## orthorhombic CaAgSb (Pnma, orthorhombic)
HSE06 + SOC results
undoped electrical conductivity over relaxation time along the a axis at 300 K: 0.0013 ×10¹⁸ per Ω m s
undoped electrical conductivity over relaxation time along the a axis at 600 K: 0.076 ×10¹⁸ per Ω m s
undoped electrical conductivity over relaxation time along the a axis at 900 K: 0.38 ×10¹⁸ per Ω m s
undoped electrical conductivity over relaxation time along the b axis at 300 K: 0.0048 ×10¹⁸ per Ω m s
undoped electrical conductivity over relaxation time along the b axis at 600 K: 0.29 ×10¹⁸ per Ω m s
undoped electrical conductivity over relaxation time along the b axis at 900 K: 1.4 ×10¹⁸ per Ω m s

## Ag5AuF6 (C2/m)
r2SCAN + SOC results
remark: The undoped crystal's own electrons and holes change the coefficient by 10 μV/K or more up to 10¹⁸ per cm³ at 600 K and up to 10²⁰ at 900 K, and the second set's often at heavier doping and lower temperature too. Those values, of which some even have their sign reversed, hang on the gap, and on giving electrons and holes the same relaxation time. r2SCAN usually makes a gap too narrow. HSE06 gives these bands a gap of 1.76 eV
ratio of electrical conductivity to relaxation time at 600 K without doping: 0.012 ×10¹⁸ per Ω m s
ratio of electrical conductivity to relaxation time at 900 K without doping: 0.20 ×10¹⁸ per Ω m s